Crystal & Symmetry & Case & Method & Remark & Formation enthalpy [eV per atom] \\
\hline
barium strontium platinum antimonide BaSrPt$_{2}$Sb$_{6}$ & Amm2 & - & r²SCAN & doubtful: it includes the strain energy of another functional's geometry & -0.60 \\
Na$_{2}$LiSbO$_{4}$ & P$\bar{6}$m2 & - & MACE-MPA-0 (machine-learned potential) & - & -1.46 \\
tantalum niobium nitride Ta$_{5}$NbN$_{3}$ & Cm & - & PBEsol & doubtful: it includes the strain energy of another functional's geometry & -1.07 \\
Li2GeSeS2 & Cc & - & PET-MAD-S 1.6 (machine-learned potential) & - & -1.00 \\
BiAsSb$_{2}$S$_{2}$Te$_{4}$ & Cm & - & PBE+D3(BJ) & - & -0.16 \\
NbSnS4 & P2/m & - & rev-vdW-DF2 & - & -0.76 \\
Ti4CN & I-4m2 & - & PET-MAD-S 1.6 (machine-learned potential) & - & -1.13 \\
Sr2PdAu3Ge4 & C222 & - & PET-MAD-S 1.6 (machine-learned potential) & - & -0.56 \\
Sc6Al3InN10 & Pm & - & PET-MAD-S 1.6 (machine-learned potential) & - & -1.70 \\
Ir-Ni-Pt-Cu compound Ir$_{3}$Ni$_{2}$PtCu$_{3}$ & P31m & - & PET-OMat-S (machine-learned potential) & - & 0.04 \\
tungsten molybdenum telluride WMoTe$_{4}$ & Pm & - & PBE+D3(BJ) & - & -0.18 \\
TaNb2MoAs8 & Cm & - & PBEsol & - & -0.50 \\
Al$_{4}$P$_{2}$AsSb & R3m & - & PET-OMAD-S (machine-learned potential) & - & -0.37 \\
ThPt2Si2 & P4/nmm & - & r²SCAN+SOC & doubtful: it includes the strain energy of another functional's geometry & -1.18 \\
In$_{6}$Te$_{3}$Se$_{2}$S & - & freestanding sheet & MACE-MPA-0+D3(BJ) (machine-learned potential) & - & -0.32 \\
potassium palladium oxide KPd$_{2}$O$_{3}$ & R$\bar{3}$m & - & SCAN & doubtful: it includes the strain energy of another functional's geometry & -1.01 \\